With HSE, we obtain for SrCaRuCuZn₆ (Cm) (remark: doubtful: it includes the strain energy of another functional's geometry) an energy of mixing from Sr2RuCuZn6 and Ca2RuCuZn6 in the C2/m structure of 2.676 meV/atom.